Q: What does r²SCAN give for O-doped InN (P63mc, 2.78% of N sites substituted, 8.9×10²⁰ cm⁻³) (regularly spaced neutral dopants, constrained to the pristine r2SCAN cell) (remark: not checked against measurements)?
A: The SOC-induced change in EF − E_CBM (undoped host, rigid-band approximation, same electron concentration) is -0.002 eV.

Q: What does r²SCAN give for BP (F-43m) at 3.12% Ge occupancy of the B site (1.3×10²¹ Ge atoms per cm³) (regularly spaced neutral dopants, constrained to the pristine r2SCAN cell) (remark: not checked against measurements)?
A: The SOC-induced change in EF − E_CBM (undoped host, rigid-band approximation, same electron concentration) is 0.000 eV.